The (103) surface of BaGa2Si2 (space group I4/mmm) was studied in r2SCAN, where its work function equals 3.53 eV.
Within r²SCAN+rVV10, the (10-12) facet of PdCuPb (space group P63/mmc) is found to have a work function of 4.26 eV.
The (20-21) facet of HfTi2 (space group P6/mmm) was studied in r2SCAN, where its work function equals 3.30 eV.
The (010) facet of BaGa (space group Cmcm) was studied in PBE, where its work function equals 2.10 eV.